Calculated properties

Crystal & Space group & Case & Theory & Remark & Result \\
\hline
monoclinic ZrO2 & P21/c & Mn on Zr's site, charge 0, spin 3/2, about C1 symmetry, nucleus: Zr with 7 O at 2.04 to 2.26 Å, 3.12 Å from the atom with the most spin & DD-PBE0 on HSE06 geometries & - & net spin within the atom's Voronoi cell 0.003 electrons \\
Al$_3$Pd$_2$ & P$\bar{3}$m1, trigonal & C at a vacancy of Pd near Pd on Al's site, on one Al 2d site & RPBE + defect scattering theory & not checked against measurements; less reliable, as a host atom has left its site & direction-averaged residual resistivity per atomic percent in the dilute limit 39.9 μΩ cm per at.% \\
wurtzite AlN & P63mc & Li on Al's site next to Sc on Al's site, charge -1, spin 1/2, about Cs symmetry, nucleus: N with 3 Al at 1.84 to 1.89 Å, 1 Li at 1.98 Å and 1 Sc at 2.78 Å, 3.35 Å from the atom with the most spin & r²SCAN on HSE06 geometries & in a test radical the isotropic part was over 25% off the all-electron value & isotropic ¹⁴N hfcc 3.04 MHz; dipolar hyperfine coupling T of ¹⁴N (A∥ = A$_{iso}$ + 2T) 1.64 MHz \\
Ga-Zn-O in the amorphous phase (Ga:Zn at. ratio 2:1) & - & O atom (bonded to 3 Ga at 1.86 to 1.95 Å) (the higher in coupling of 2 such), defect-free quenched configuration #5 & DFT (r2SCAN) & such values missed their lab check; a learned potential made the glass & C_Q(¹⁷O) 6.11 MHz; quadrupolar asymmetry 0.39 \\
diffusion of Ti along the Σ9 (221)[1$\bar{1}$0] symmetric tilt grain boundary of fcc Ir & - & - & RPBE & the same calculation in r2SCAN missed its lab check & energy of the segregated solute minus that at its most stable site in bulk Ir -0.20 eV \\
amorphous InGaZnO$_4$ & - & Zn atom (with a share of the trapped electrons; neighbours O at 2.08, 2.08, 2.08 and 2.30 Å; nearest metal Zn at 2.53 Å; 1.79 Å from the defect) at an O vacancy with one H 3.5 Å away (charge -1; as H on metal; the missing O was bonded to 3 In and 1 Zn; the metals nearest to the vacant site are Zn at 1.5 Å, Zn at 1.7 Å, Zn at 1.8 Å, Zn at 2.4 Å and Zn at 3.2 Å) & DFT (r2SCAN) & a learned potential made the glass; metals trap two of the electrons, and in HSE06 such forms are almost never as stable as charge +1; includes a lasting rearrangement of the glass & increase in s-electron count within the atomic sphere relative to the same atom without the defect 0.07 \\
Co & P6$_3$/mmc, hexagonal & boron atoms inserted at random interstitial positions, 12.0 defects per 100 lattice sites, initialized ferromagnetically, no phonons, orientationally averaged, Mott two-current model without spin mixing & PBEsol + Kubo-Greenwood & not checked against measurements; spin mixing could raise it; functionals differ widely on it; from only two cells; many defects may have changed form on relaxing; a cell changed shape, which a film might not allow & electrical resistivity in the T → 0 limit 48.9 μΩ-cm; specific residual resistivity of the defects ρ$_0$/c 4.1 μΩ cm per % of sites \\
wurtzite GaN & P6$_3$mc, hexagonal & Fe$_\text{i}$, total magnetic moment 5 μB for q = +3 and 4 μB for q = +2 & hybrid DFT (HSE06) & such values missed their lab check & full width at half maximum of the emission band at 0 K for electron capture at charge +3 0.37 eV \\